Simulation summary

According to r2SCAN, Sc₃WO₇ [C222₁] has a density ρ of 5.71 g/cc, a ΔE vs. competing phases of 106 meV per atom and a cohesive energy of the solid of 6.89 eV atom⁻¹.
According to r²SCAN+rVV10, tin(IV) iodide (SnI₄) [P2₁/c] has a density ρ of 4.62 g/cc, a ΔE vs. competing phases of -86 meV per atom and a cohesive energy of the solid of 2.26 eV atom⁻¹. Experiment gives SnI4 (Pa-3) a cohesive energy of 1.91 eV per atom (heats of formation). Experiment gives SnI4 (cubic, Pa-3) a density of 4.473 g/cm³ (273 K).
At the r2SCAN level, BaPt₂In₃ [Cmcm] shows a density ρ of 10.09 g/cc, a cohesive energy of the solid of 4.13 eV atom⁻¹ and a density of states at the Fermi energy of 0.403 per eV per atom.
At the rev-vdW-DF2 level, CdI2-type silicon disulfide shows a density ρ of 2.80 g/cc and a ΔE vs. competing phases of 59 meV per atom. Experiment gives SiS2 (Ibam) a density of 2020 kg/m³ (298 K).
According to r2SCAN, WCrB [Pnma] has a density ρ of 12.79 g/cc, a ΔE vs. competing phases of 17 meV per atom, a cohesive energy of the solid of 6.17 eV atom⁻¹ and a density of states at the Fermi energy of 0.59 per eV per atom.
According to r2SCAN, LiCa₂Ge₃ [Pnnm] has a density ρ of 3.78 g/cc, a ΔE vs. competing phases of -15 meV per atom, a cohesive energy of the solid of 3.55 eV atom⁻¹ and a density of states at the Fermi energy of 0.17 per eV per atom.
At the r2SCAN level, Np₂Ni₃Si [P6₃/mmc] shows a density ρ of 12.38 g/cc, a ΔE vs. competing phases of -18 meV per atom, a cohesive energy of the solid of 5.06 eV atom⁻¹ and a density of states at the Fermi energy of 1.01 per eV per atom.
According to PBE0, Ba₃SrLa₈F₃₂ [Cm] (no spin) has a density ρ of 5.26 g/cc.
According to r2SCAN, Cu₇Sn₄ReSe₄S₈ [P1] has a density ρ of 5.38 g/cc, a ΔE vs. competing phases of 128 meV per atom, a cohesive energy of the solid of 3.69 eV atom⁻¹ and a density of states at the Fermi energy of 0.28 per eV per atom.
At the r²SCAN+U level, Na₂BaMnV₂O₈ [P-3] shows a density ρ of 4.06 g/cc and a ΔE vs. competing phases of -22 meV per atom.
According to r2SCAN, TiNb₃O₆ [R-3] has a density ρ of 5.37 g/cc, a ΔE vs. competing phases of -53 meV per atom and a cohesive energy of the solid of 6.89 eV atom⁻¹.
According to r2SCAN, hexagonal gallium(III) sulfide has a density ρ of 3.56 g/cc, a ΔE vs. competing phases of -32 meV per atom and a cohesive energy of the solid of 3.70 eV atom⁻¹. In the lab, Ga2S3 (Cc) shows a cohesive energy of 3.92 eV per atom (heats of formation). In the lab, Ga2S3 (α) shows a density of 3.65 g/cm³.
According to r2SCAN, Na2GeTeO6 [P-31c] has a density ρ of 4.67 g/cc, a ΔE vs. competing phases of 20 meV per atom and a cohesive energy of the solid of 4.20 eV atom⁻¹.
At the r2SCAN level, SrIn2O4 [P6322] shows a density ρ of 5.01 g/cc, a ΔE vs. competing phases of 372 meV per atom and a cohesive energy of the solid of 4.43 eV atom⁻¹.
At the r2SCAN level, Ce3Rh4Si4 [Immm] shows a density ρ of 7.61 g/cc, a ΔE vs. competing phases of 3 meV per atom, a cohesive energy of the solid of 5.83 eV atom⁻¹ and a density of states at the Fermi energy of 1.02 per eV per atom.
According to r2SCAN, Sc₁₀Ge₃Sb₃ [P-62m] has a density ρ of 4.99 g/cc, a ΔE vs. competing phases of 30 meV per atom, a cohesive energy of the solid of 4.64 eV atom⁻¹ and a density of states at the Fermi energy of 0.71 per eV per atom.